{"formula": "Sr3Ga3Ge2TaO14", "sg": "P321", "xc": "r2SCAN-L", "me* [m₀]": 0.45}
{"formula": "Sc₄Al₃N₇", "sg": "R3m, rhombohedral", "xc": "r2SCAN+rVV10", "me* [m₀]": 0.40}
{"formula": "Nb2O5", "sg": "C2/m", "case": "+1.12% shear strain between [100] and [010]", "xc": "r²SCAN", "me* [m₀]": 0.76, "experimental value": "unstrained Nb2O5 (phase not stated): electron mass = 3 m_e (density-of-states)"}
{"formula": "CsKPdSi₂", "sg": "P6̄m2, hexagonal", "xc": "LMBJ", "me* [m₀]": 0.41}
{"formula": "GeSiO4", "sg": "Fdd2", "xc": "r²SCAN", "me* [m₀]": 0.50}
{"formula": "SrTlO₆Br", "sg": "P312, trigonal", "xc": "r²SCAN", "me* [m₀]": 0.48}
{"formula": "ordered GaP₀.₆As₀.₄", "sg": "C2, monoclinic", "case": "-2% biaxial strain in the (010) plane", "xc": "LDA", "remark": "doubtful", "me* [m₀]": 0.30}
{"formula": "C3H6N8", "sg": "P-1", "case": "at 1 GPa", "xc": "r²SCAN", "me* [m₀]": 4.24}
{"formula": "cubic tungsten(VI) oxide", "xc": "r²SCAN", "remark": "doubtful", "me* [m₀]": 0.26, "experimental value": "WO3 (P21/c): electron mass = 0.9 m_e (298 K, approximate value)"}
{"formula": "Ga₂AlP₃", "sg": "Cm, monoclinic", "case": "at 3 GPa", "xc": "GLLB-SC", "remark": "doubtful", "me* [m₀]": 0.30}
{"formula": "Y2SiMoO8", "sg": "I-4", "xc": "r²SCAN", "me* [m₀]": 2.70}
{"formula": "C₆H₄S₄", "sg": "P2₁/c, monoclinic", "case": "at 1.5 GPa", "xc": "HSE06+D3(BJ)", "remark": "doubtful", "me* [m₀]": 1.15}